Computed values

* 4H-silicon carbide, Mo_{Si}, on the quasi-cubic site of Si, net spin 1 μB at charge +1 and 2 μB at charge 0: DFT-HSE06 (+/0) level relative to the valence band maximum 1.19 eV, (+/0) level's depth below the conduction band minimum 1.95 eV
* rhombohedral molybdenum disulfide, Wᵢ: DD-RSH-CAM (remark: a lower state may be missing; spin-orbit coupling matters here, and is left out; less sure for a partly filled d or f shell; this method missed its lab check) (2+/+) level relative to the valence band maximum 0.58 eV, (2+/+) level's depth below the conduction band minimum 0.80 eV, (+/0) level relative to the valence band maximum 1.00 eV, (+/0) level's depth below the conduction band minimum 0.38 eV
* gallium phosphide, Asᵢ: DFT-HSE06 (remark: a lower state may be missing; the guest may have taken a host atom's site; this method missed its lab check) (+/0) level relative to the valence band maximum 0.89 eV, (+/0) level's depth below the conduction band minimum 1.37 eV
* CuAu-ordered GaAlAs2 (P-4m2), Li on Al's site, an ordered alloy: r2SCAN with HSE06 band edges (remark: may be too deep; only probably shallow) (0/-) level relative to the valence band maximum 0.09 eV, (0/-) level's depth below the conduction band minimum 1.76 eV
* alpha-quartz SiO2 (P3221), As on Si's site next to interstitial H, net spin 1 μB at charge +1 and 0 μB at charge 0, in a metastable form at charge 0: DFT-HSE06 (remark: one charge is never the lowest (negative U)) (+/0) level relative to the valence band maximum 2.14 eV, (+/0) level's depth below the conduction band minimum 5.68 eV
* Al_B–V_N complex in free-standing monolayer h-BN: dielectric-dependent range-separated hybrid r2SCAN (remark: such values missed their lab check) (+/0) level relative to the valence band maximum 2.84 eV, Fermi-level position of the +1/0 charge-state transition, with the vacuum level as zero -5.00 eV, (0/-) level relative to the valence band maximum 5.68 eV, Fermi-level position of the 0/-1 charge-state transition, with the vacuum level as zero -2.17 eV
* Ga adatom on a freestanding GaS monolayer: r2SCAN+rVV10 (remark: such values missed their lab check) (+/0) level relative to the valence band maximum 2.14 eV, (+/0) level's depth below the conduction band minimum 0.67 eV, Fermi-level position of the +1/0 charge-state transition, with the vacuum level as zero -4.35 eV, (0/-) level relative to the valence band maximum 2.37 eV, (0/-) level's depth below the conduction band minimum 0.43 eV, Fermi-level position of the 0/-1 charge-state transition, with the vacuum level as zero -4.12 eV
* 2H-tungsten diselenide (#194), P_{Se}: r2SCAN+rVV10 with HSE06 band edges + a hydrogenic model with r2SCAN's band mass (remark: this method missed its lab check) (0/-) level relative to the valence band maximum 0.09 eV, (0/-) level's depth below the conduction band minimum 1.41 eV